First-principles data

[r²SCAN+rVV10] Fr4Sb2S5 (C2, no. 5): magnetization M = 0.00 Bohr magnetons per atom